Computed values

GeNiPdSi in Pm
functional: r2SCAN
remark: doubtful: it includes the strain energy of another functional's geometry
Ni2GeSi–Pd2GeSi mixing energy (Pmc21 endmembers as reference): 47.56 meV/atom

Ge2Ni3PdSi2 in Pm
functional: r2SCAN
remark: doubtful: it includes the strain energy of another functional's geometry
Ni2GeSi–Pd2GeSi mixing energy (Pmc21 endmembers as reference): 18.76 meV/atom